Computed values

compound, case, theory, N–B–N angle [degrees]
gaseous BCl2(Me-amd)⁻, "doublet, anion of: dichloro(N,N'-dimethylacetamidinato)borane", ωB97X-D3(BJ), 87